Calculated properties

1. SrTaIr (P4/nmm): HSE12s (remark: without LO-TO splitting) highest optical phonon frequency at Γ 199 cm^-1
2. Mo$_{2}$VHf$_{2}$ (R$\bar{3}$m, #166), [11$\bar{2}$0] axis strained uniaxially by +1.2%: DFT-r2SCAN (remark: without LO-TO splitting) highest optical phonon frequency at Γ 218 cm^-1
3. InLi$_{2}$Cl$_{3}$ (Immm, #71): DFT-PBEsol (remark: without LO-TO splitting) highest optical phonon frequency at Γ 348 cm^-1
4. In5GaS8 (I-4), +2% uniaxial strain along [110], other dimensions held: DFT-r2SCAN (remark: without LO-TO splitting) highest optical phonon frequency at Γ 321 cm^-1
5. Cd$_{5}$S$_{2}$Se$_{2}$Te (R3m, #160): DFT-PBEsol (remark: without LO-TO splitting) highest optical phonon frequency at Γ 227 cm^-1
6. Zn$_{2}$Hg$_{2}$CdSe$_{5}$ (R3m, #160): DFT-PBEsol (remark: without LO-TO splitting) highest optical phonon frequency at Γ 222 cm^-1
7. AlAgRb$_{2}$I$_{6}$ (Fm$\bar{3}$m, #225): DFT-PBEsol (remark: without LO-TO splitting) highest optical phonon frequency at Γ 225 cm^-1
8. Zn$_{4}$BeS$_{5}$ (I$\bar{4}$m2, #119), -1.2% (001) biaxial strain: DFT-r2SCAN (remark: without LO-TO splitting) highest optical phonon frequency at Γ 575 cm^-1